Simulation summary

| compound | symmetry | system | method | remark | result |
|---|---|---|---|---|---|
| Ga7AlSbP2As5 | Pm | - | PBEsol | doubtful: the gap is so narrow that the bands may be inverted | hole effective mass (harmonic mean over directions) 0.103 mₑ |
| WMoO6 | P4/n | V substituting for Mo, 1 in 4 | PBEsol | doubtful: the moment doesn't fit the electron count, so bands are partly filled on this k-mesh | net spin magnetisation per cell 0.772 μ_B; largest local magnetic moment (spin contribution) 0.080 μ_B |